TiMoWAl (space group P4mm, no. 99) was studied in GGA-PBEsol, where its mean ρ_0 × λ over crystal directions equals 16.90 10⁻¹⁶ Ω m², its in-plane ρλ product equals 13.75 10⁻¹⁶ Ω m², its c-axis resistivity–mean free path product equals 31.24 10⁻¹⁶ Ω m², its Poisson's ratio (Voigt–Reuss–Hill average) equals 0.285, its speed of sound (longitudinal, polycrystalline) equals 5.791 km/s and its polycrystalline transverse sound velocity equals 3.175 km/s.

TiAu3In2 (space group P4/mmm, no. 123) was studied in r²SCAN, where its mean ρ_0 × λ over crystal directions equals 13.78 10⁻¹⁶ Ω m², its in-plane ρλ product equals 12.52 10⁻¹⁶ Ω m² and its c-axis resistivity–mean free path product equals 17.23 10⁻¹⁶ Ω m².

Within GGA-PBEsol, ZrNb2Mo (space group P4/mmm) is found to have a mean ρ_0 × λ over crystal directions of 6.691 10⁻¹⁶ Ω m², an in-plane ρλ product of 5.946 10⁻¹⁶ Ω m², a c-axis resistivity–mean free path product of 8.933 10⁻¹⁶ Ω m², a Poisson's ratio (Voigt–Reuss–Hill average) of 0.357, a speed of sound (longitudinal, polycrystalline) of 5.164 km/s and a polycrystalline transverse sound velocity of 2.436 km/s.

Within GGA-PBEsol, W2Cu (space group P-3m1, no. 164) is found to have a mean ρ_0 × λ over crystal directions of 9.309 10⁻¹⁶ Ω m², an in-plane ρλ product of 10.91 10⁻¹⁶ Ω m², a c-axis resistivity–mean free path product of 7.193 10⁻¹⁶ Ω m², a Poisson's ratio (Voigt–Reuss–Hill average) of 0.362, a speed of sound (longitudinal, polycrystalline) of 4.746 km/s and a polycrystalline transverse sound velocity of 2.207 km/s.